DFT results

formula & space group & system & theory & remark & calculated band gap [eV] \\
\hline
Sr2NbO4 & I4/mmm & - & PBEsol+DMFT & - & 0.00 \\
orthorhombic NbSiC$_2$(100) & Pmn2$_1$, No. 31 & 6.3 Å film & MVS & - & 0.16 \\
tetragonal K$_2$NiF$_4$(001) & I4/mmm, No. 139 & 19.4 Å film & sX-LDA & not the ground state & 7.20 \\
tetragonal TaNb$_9$(101) & P4/mmm, No. 123 & 6.4 Å film & HISS & - & 0.00 \\
monoclinic Pd$_8$Cu$_2$In(001) & C2/m, No. 12 & 11.8 Å film & HSEsol & - & 0.00 \\
rhombohedral KLiTlSb(11-20) & R3m, No. 160 & 9.4 Å film & HSE06 hybrid DFT & - & 0.87 \\
orthorhombic LaFe$_2$AlO$_6$(100) & Imm2, No. 44 & 5.6 Å film & HSE03 & - & 1.92 \\
trigonal TiNb$_2$Ru$_3$(10-10) & P-3m1, No. 164 & 7.6 Å film & GGA-PBEsol & - & 0.00 \\